Computed values

According to HSE06, Ir on Ga's site in zinc-blende GaAs (F-43m) (charge 0, spin 1, about Cs symmetry, nucleus: As with 4 Ga at 2.45 to 2.46 Å, 6.19 Å from the atom with the most spin, mean of 4 alike) (remark: the ground state is unsure) has a CQ(⁷⁵As) of 5.80 MHz, an electric field gradient asymmetry parameter of 0.20, a Voronoi spin population of the atom of 0.021 electrons, a s-orbital spin population in the atom's PAW sphere of 0.003 electrons and a p-orbital spin population in the atom's PAW sphere of 0.009 electrons.